When the reaction Ge-Se + H2O → Ge-OH + H-Se of one molecule with one Ge-Se bond in non-crystalline GeSe2 (at one 2.4 Å bond picked for a low product, with the attacked Ge bonded to 4 Se, and the leaving Se to 1 Se and 1 Ge at an angle of 108° to the bond, with the molecule beside it, before it reacts) is calculated with r2SCAN+rVV10 (remark: a learned potential made the glass), the Bader charge of the attacked Ge is 0.94 e, the Bader charge of the leaving Se is -0.18 e, the Bader charge of the molecule's O is -1.27 e and the Bader charge of the transferred H is 0.62 e.